At the r²SCANh level, orthorhombic AuGaS2 (space group Fdd2, no. 43) shows a ΔH_f of -0.5 eV atom⁻¹.